First-principles data

hexagonal Pt2Sn3 in P6_3/mmc, Lu on the Sn site (10-fold site), 4.17% Lu doping by HSE06 -> density of states within about 0.4 eV of the Fermi level 0.265 states/eV per atom
calcium metagermanate perovskite in Pnma, P on the O site (4-fold site), 1 of 24 replaced by MACE-MPA-0 (machine-learned potential) -> substitution energy 7.28 eV
TlHBr2, (100)-oriented film, film thickness ~7 Å, plane indexed on the ordered lattice, Cl replacing the outermost Br atoms by PBEsol -> height between the outermost atoms 6.139 Å, distance from a replaced site to the nearest atom of the rest of the film 1.356 Å
tetragonal ScNi2Ag in P4/mmm by SevenNet-l3i5 (machine-learned potential) -> bulk modulus 131 GPa
(110)-oriented tetragonal ScHfP2 surface in I4_1/amd, slab thickness = 3.7 Å by PBEsol (remark: doubtful) -> density of states within about 0.2 eV of the Fermi level 0.494 states/eV per atom
Zr2CuGe4 in Cmcm, Al substituting for Ge (site 2 of 4), 12.5% Al by PBEsol -> density of states within about 0.4 eV of the Fermi level 0.340 states/eV per atom
2H-vanadium diselenide by HLE17 -> net magnetic moment 0.33 μB/atom
(001)-oriented monoclinic ScNb2O6 surface in P2_1/c, slab thickness = 11.3 Å by r2SCAN -> mean distance to the nearest neighbour 1.929 Å, distance between the film's outermost nuclei 10.94 Å, shortest distance between two atoms 1.809 Å
triclinic Mg3ZnGa4 in P-1, neutral O interstitial defect, 32-atom host supercell by BEEF-vdW -> density of states within about 0.4 eV of the Fermi level 0.338 states/eV per atom
(100)-oriented orthorhombic YCo2AlC surface in Cmcm, slab thickness = 7.6 Å by PBEsol -> work function 4.22 eV
monoclinic Nb9Te16Se2 in Cm, middle pair by CHGNet 0.3.0 (machine-learned potential) (remark: doubtful: it relaxed to a cell whose proportions differ from the given one's by over 8%) -> interaction energy of the pair (negative for attraction) 0.115 eV
hexagonal Zr3Nb2MoN6 in P-6m2 by PBEsol -> elastic constant C33 571.6 GPa, elastic constant C44 135.8 GPa, Poisson's ratio (Hill average) 0.276